First-principles data

aminated monoclinic HfO2(001) surface carrying 3.8 μ-NH2 and 3.8 μ-OH groups per nm², etch step *Hf + *OH + HCl(g) → *Hf-Cl + H2O(g) (HCl turning OH into H2O), A = 1.06 nm² per surface cell; RPBE//r²SCAN+rVV10 (remark: not checked against measurements; other bonds change too; the surface is metastable, as it has a lower form); ΔE (separated reactants → separated products): 0.46 eV; energy change from the separated reactants to the products as adsorbed, desorption not included: -0.59 eV; desorption energy of the product molecule: 1.05 eV
dissociation of gas-phase TaF5(NH3) on electron capture into neutral F and a loose fragment complex of overall formula TaF4(NH3)⁻; ωB97M-V//ωB97X-D3(BJ) (remark: not checked against measurements); thermochemical threshold at 0 K: 5.11 eV
reaction Al(dmap)(CH3)* → Al(dmap)* + CH3* on Cu(111), dmap: 1-dimethylamino-2-propoxide; rev-vdW-DF2; Al-C separation at the saddle point for the dissociating bond: 2.83 angstrom; ν_imag of the transition state (magnitude, slab frozen): 92 cm-1; q_Bader(ads) at the TS: 0.64 e; ΔZPE‡ (forward): -0.03 eV
RuAl (Pm-3m), Cr on Al's site; DFT (r2SCAN) (remark: not checked against measurements; it's magnetic in only some functionals; its electronic state is unsure); E_f − E_f,min for Cr sites, Ru-rich limit bounded by zero native defect formation energy: 0.00 eV; E_f − E_f,min for Cr sites, Al-rich limit bounded by zero native defect formation energy: 0.68 eV; formation energy relative to the most stable Cr site, at the midpoint of the chemical potential range: 0.00 eV
zircon-type hafnium silicate, Ru interstitial (Ru_i); hybrid DFT (HSE06); nearest-neighbour Ru–O distance, charge state -4: 2.12 angstrom
V_Si near the interface of a pseudomorphic Si0.5Ge0.5 epilayer on Si(001), 2.0 Å from interface 1 into the Si, bonded to 4 Si atoms; hybrid DFT (HSE06) (remark: one site in one model); net spin moment of the cell at charge +2: 0.00 Bohr magnetons; nearest Si–Si spacing across the vacancy for q = +2: 3.75 angstrom
dried a-SiO2 with strained, exposed Si sites and 1.4 free OH/nm², reaction [C4H9S]* + HfCl4 → Cl* + [C4H9S]HfCl3 at a full inhibitor layer of butanethiol (bound by BuSH → C4H9S* + H*; 0.7 per nm²), slab cell with a surface area of 1.45 nm²; ωB97M-V//r²SCAN+rVV10 (remark: not checked against measurements; one patch of a glass that a learned potential made; the slab has a lower form); E_TS − E(separated reactants): 0.54 eV; surface reaction barrier starting from the adsorbed state: 1.70 eV; reaction energy from the separated reactants to the adsorbed products: -0.23 eV; reaction energy between isolated reactants and isolated products: 0.72 eV
Ta (tantalum) (Im-3m), free-standing 0.75 nm diameter [111] nanowire, 7-atom repeat unit; PBEsol on rescaled r²SCAN geometries (remark: not checked against measurements); energy ΔE above the bulk crystalline phase (T = 0 K): 1.686 eV atom⁻¹; excess energy per unit nominal surface area at 0 K: 2.84 J/m2
interstitial Cu in amorphous As2Se3, midgap Fermi level; DD-PBE0 on r²SCAN geometries (remark: the same calculation in r2SCAN missed its lab check; a learned potential made the glass; no lower charge was tried; the guest binds to a flaw of the glass in some cells); most stable charge state: -1 e
the gas-phase reaction ScCl3(NMe3) → ScCl3 + NMe3; a collision-limit estimate on ωB97M(2)//PBE0-D3(BJ) (remark: not checked against measurements); maximum possible log10 k∞ at 200 °C, k∞ in s⁻¹: -1.8; maximum possible log10 k∞ at 300 °C, k∞ in s⁻¹: 1.7; maximum possible log10 k∞ at 400 °C, k∞ in s⁻¹: 4.2
clean α-Al2O3(0001) slab, Si atom (in SiH3; bonded to 3 H, and to O of the surface) of reacted SiH3Cl (split into SiH3 (on O) and Cl (on Al)), coverage = 0.73/nm2; HSE06 ΔSCF on r²SCAN+rVV10 geometries (remark: not checked against measurements; other products may be lower); chemical shift of the silicon 2p3/2 binding energy relative to silicon bound to 3 H and Cl in SiH3Cl vapour: -1.60 eV
W (tungsten) (Im-3m), jump of one solute Sn atom into a neighboring W vacancy, migration path of 2.74 Å, initial-to-final site vector (0.5, 0.5, 0.5) in crystal coordinates; DFT (PBEsol) (remark: not checked against measurements); forward hop barrier: 0.44 eV
the gas-phase dissociation CoClBr2⁻ → CoClBr + Br⁻; ωB97M-V//ωB97X-D3(BJ) (remark: not checked against measurements); ΔE_diss(0 K): 2.42 eV
amorphous indium gallium zinc oxide with an atomic ratio of In:Ga:Zn = 5:1:6, O atom (bonded to 1 In and 3 Zn; to 2 In and 2 Zn without the defect; 3.14 Å from the defect) at an O vacancy holding one H (charge -1; as H on metal; the missing O was bonded to 2 In and 2 Zn; nearest metals In at 1.6 Å, In at 1.9 Å, In at 2.5 Å, Zn at 2.5 Å and Zn at 2.8 Å); LAK on r²SCAN geometries (remark: such values missed their lab check; a learned potential made the glass; it may ionize in a larger cell; metals trap two of the electrons, and in HSE06 such forms are almost never as stable as charge +1; includes a lasting rearrangement of the glass); ¹⁷O QCC (C_Q): -1.59 MHz
3R-molybdenum disulfide, Al interstitial (Al_i), atoms exchanged with reservoirs of the pure elements; hybrid DFT (HSE06) (remark: a lower state may be missing; not checked against measurements); defect formation energy E^f for a mid-gap Fermi level: 1.50 eV; lowest-formation-energy charge state at midgap: 1 e; ΔE_f(q = +3) with the Fermi energy at the VBM: 0.14 eV; ΔE_f(q = +2) with the Fermi energy at the VBM: 0.32 eV; ΔE_f(q = +1) with the Fermi energy at the VBM: 0.83 eV
bixbyite indium oxide, Ag interstitial migration, path: the lowest for long-range travel, charge +1; DFT (r2SCAN) (remark: not checked against measurements); E_m: 1.24 eV; activation volume for migration (positive when the barrier increases with pressure): 4.1 Å^3; lowest slope of migration energy vs. tensile biaxial strain in the (001) plane among hop orientations: -87 meV/%; strain derivative of the migration barrier for biaxial strain in the (001) plane (tensile positive), maximum over orientations: 5 meV/%; minimum strain derivative of the migration barrier over orientations, uniaxial stress along [110] (tensile strain positive): -32 meV/%; largest (most positive) strain coefficient of the migration energy among orientations, under uniaxial tension along [110]: 36 meV/%
SrTiO3 in its perovskite form, stress-free, space group Cc, pseudocubic axes a ≤ b ≤ c, single domain at 0 K and fixed strain; r²SCAN+rVV10 with its own Born charges and ε∞ (remark: this method missed its lab check; functionals disagree on whether it's polar; the soft mode is very sensitive to the pseudopotentials; the cell is polar, so this may be a frozen ferroelectric's response; its symmetry isn't settled; omits the quantum motion that keeps real SrTiO3 non-polar); total (electronic + ionic) dielectric constant along a: 435; static ε_r along b: 720; static relative permittivity along the c axis: 720
isolated H⁰–Kr⁰ atom pair, unrestricted formalism, lowest electronic state obtained; scalar-relativistic r²SCAN; ⟨S²⟩(R = 0.05 Å): 0.75; ⟨S²⟩(R = 0.07 Å): 0.75; ⟨S²⟩(R = 0.1 Å): 0.75; ⟨S²⟩(R = 0.125 Å): 0.75; ⟨S²⟩(R = 0.15 Å): 0.75; ⟨S²⟩(R = 0.2 Å): 0.75
a-In-Ga-O (cation ratio In:Ga = 3:1), O atom (bonded to 4 In; 3.09 Å from the defect) at interstitial H (charge -1; as H on metal; nearest metals Ga at 1.7 Å, In at 1.7 Å, Ga at 2.6 Å, In at 2.9 Å and In at 3.4 Å); DFT (r2SCAN) (remark: not checked against measurements; a learned potential made the glass; usually not the lowest form at this charge; includes a lasting rearrangement of the glass; without the cell's charged background, about 0.2 eV higher per unit of positive charge; with the core hole its sign may differ); initial-state contribution to the O 1s binding energy shift from the average over O atoms in the defect-free film: 0.38 eV; initial-state O 1s core-level binding energy shift relative to the same atom in the defect-free structure: -0.15 eV
aqueous Si(OH)F2-OSi(OH)3, before any attack on the bond shown by the dash; B3LYP-D4/C-PCM; distance between the central Si and the leaving O: 1.592 angstrom
SiClI2* → SiI2* + Cl* on the Si-terminated CoSi2(111) surface; r²SCAN+rVV10//rev-vdW-DF2 (remark: not checked against measurements); ΔE_rxn (species adsorbed separately): -0.19 eV
(0001) surface of β-Si3N4 with 6.0 OH and 6.0 NH groups per square nanometre, reaction O-H* + SiMe3(NMe2) → O-SiMe3* + HNMe2 (SiMe3(NMe2) = (dimethylamino)trimethylsilane), slab cell with a surface area of 1.50 nm²; r²SCAN+rVV10 (remark: the saddle covers only part of the step; the slab has a lower form); d_TS(H–N) of the bond formed in the reaction: 1.01 angstrom; d_TS(Si–O) of the bond formed in the reaction: 1.79 angstrom; d_TS(O–H) of the bond cleaved in the reaction: 2.28 angstrom; d_TS(Si–N) of the bond cleaved in the reaction: 2.15 angstrom; lower bound on ν_imag of the transition state: 55 cm-1; ZPE correction to E_TS (reference: separated reactants): 0.15 eV
clean (100) surface of TiN, reaction [C4H7O]* + Ru(EtCp)2 → EtCp* + [C4H7O]Ru(EtCp)* (Ru(EtCp)2 = bis(ethylcyclopentadienyl)ruthenium) at a full inhibitor layer of butanal (bound by butanal → C4H7O* + ½ H2; 5.6 per nm²), 1.78 nm² supercell, gas pressure 10 Pa; transition-state theory on r²SCAN+rVV10 (remark: not checked against measurements; a structure isn't fully relaxed; from a constrained structure, not a true saddle; with estimated vibrations); base-10 logarithm of the Arrhenius A factor for reaction from the adsorbed precursor state in s⁻¹ at 250 °C: 13.5; log10 of the forward rate constant from the adsorbed state (s⁻¹) at 250 °C: -59.3
Al at the Σ13 (510)[001] symmetric tilt grain boundary in bcc Mo, substituting for Mo, 3.95 solute atoms per nm²; LAK + Landauer transport (remark: the same calculation in r2SCAN missed its lab check on pure metals' clean boundaries; the solute changed the boundary's structure; may not be converged); excess specific resistance relative to the clean boundary: 0.418 fΩ m²; Sharvin-corrected specific resistance: 1.04 fΩ m²; mean probability of electron backscattering at the interface: 55.5 %; area-normalized Landauer conductance: 0.5321 ×10¹⁵ S/m²
m-zirconia, Si replacing Zr (Si_Zr), ground-state structure at each charge state q; DD-r²SCAN (remark: the supercell may bias an open shell's anisotropy; not checked against measurements); formation energy shift per percent of tensile biaxial (001) strain, q = -1, at E_F = E_V: -28 meV/%; ∂E_form/∂ε for [100] uniaxial loading with free lateral relaxation, tensile strain positive, charge -1, Fermi energy at the VBM: -87 meV/%
isolated slab of 6 cation layers cleaved from bulk rutile TiO2 (P42/mnm) along the (100) plane, (2×2) cell, 3 H2O(ads)/54 Å² on each side; r²SCAN+rVV10 (remark: not checked against measurements); effective co-ordination number of cation layer 1, counting inwards from each face and averaging the two: 5.1; effective co-ordination number of cation layer 2, counting inwards from each face and averaging the two: 5.8; effective co-ordination number of cation layer 3, counting inwards from each face and averaging the two: 5.9
wurtzite AlN (P63mc), vacancy of N, net spin 0 μB at charge -1 and 1 μB at charge -2; DD-r²SCAN (remark: the spin is unsure; a lower electronic state was found; such values missed their lab check); vertical photoionization energy for electron emission from charge state -2: 1.96 eV; vertical luminescence energy for valence-band hole capture, initial defect charge -2: 4.69 eV
amorphous indium gallium zinc oxide (In:Ga:Zn = 2:1:2 in atomic ratio) with interstitial hydrogen, N = 161 atoms, sample 5; r²SCAN + transition-state theory (remark: a learned potential made the glass; the activation energy is too high, to judge by measurements); log10 of the defect diffusion coefficient in cm²/s for charge state +1 at 100 °C: -20.8; log10 of the defect diffusion coefficient in cm²/s for charge state +1 at 200 °C: -16.8; log10 of the defect diffusion coefficient in cm²/s for charge state +1 at 300 °C: -14.1; log10 of the defect diffusion coefficient in cm²/s for charge state +1 at 400 °C: -12.2
bare Cu(111) versus amorphous SiO2 with 4.1 OH per nm², initial uptake of tetrakis(dimethylamido)zirconium after the inhibitor bis(dimethylamino)dimethylsilane (100 Pa; a layer with a one-molecule gap in each cell wherever it stays), precursor at 10 Pa; transition-state theory on optB88-vdW//r²SCAN+rVV10 (no better than guessing on published processes) (remark: r2SCAN+rVV10 missed its lab check on sticking probabilities; first steps on ideal surfaces, not a film's selectivity; one patch of a glass that a learned potential made; the slab has a lower form; this approach missed its lab check on selectivity; uptake on Cu(111) may be too high; uptake on SiO2 may be too high); log10 of the relative uptake rate on Cu(111) versus SiO2 at 150 °C: 0.0; log10 of the relative uptake rate on Cu(111) versus SiO2 at 250 °C: -0.1; log10 of the relative uptake rate on Cu(111) versus SiO2 at 350 °C: -0.9
amorphous InGaZnO4, O atom (neighbours Ga at 1.90 Å (which has 4 O), Ga at 2.06 Å (5 O), In at 2.32 Å (5 O), In at 2.32 Å (5 O); 2.76 Å from the defect) at an O vacancy holding one H (charge +1; as H on metal; the missing O was bonded to 3 In and 1 Zn; nearest metals Zn at 1.8 Å, In at 2.1 Å, In at 2.4 Å, In at 2.5 Å and Ga at 3.6 Å); HSE06 on r²SCAN geometries (remark: such values missed their lab check; a learned potential made the glass); ¹⁷O QCC (C_Q): 2.76 MHz; EFG tensor asymmetry: 0.48
gas-phase reaction Ga(SiH3)Cl2 → GaCl2 + SiH3; r²SCAN-D4//PBE0-D3(BJ) (remark: not checked against measurements); DH_298 (bond dissociation enthalpy): 268.2 kJ mol⁻¹
Ni3Al (trinickel aluminide) (Pm-3m), F interstitial migration; r²SCAN + harmonic transition-state theory (remark: not checked against measurements; run without spin, though r2SCAN would give the crystal moments; most of the impurity would be trapped at vacancies, so a measured diffusivity would be lower); common logarithm of the diffusion constant in m² s⁻¹ at 100 °C: -13.0; common logarithm of the diffusion constant in m² s⁻¹ at 400 °C: -10.1; common logarithm of the diffusion constant in m² s⁻¹ at 800 °C: -8.8; activation energy for diffusion from the Arrhenius slope at 400 °C: 0.48 eV; log10 of the diffusion pre-exponential factor D_0 (m²/s) at 400 °C: -6.5